| formula | method | remark | optical dielectric constant of the film along the surface normal |
|---|---|---|---|
| orthorhombic Si2CN4(100)/cubic Ta(100) interface | r²SCAN+rVV10 | this method missed its lab check | 2.87 |